Simulation summary

[HSE] orthorhombic Hf0.5Zr0.5O2(100)/amorphous SiO2 stack, Zr atom (bonded to 6 O at 2.02 to 2.52 Å and 1 F at 2.12 Å; bonded to the added F; 1.4 Å into the orthorhombic Hf0.5Zr0.5O2 from the interface) at an O vacancy with added F (charge +1; 0.4 Å into the orthorhombic Hf0.5Zr0.5O2 from the interface) in a stack (remark: one small model of the interface; the alloy is an ordered stand-in): ground-state intrinsic atomic orbital charge q_IAO of Zr = 1.69 e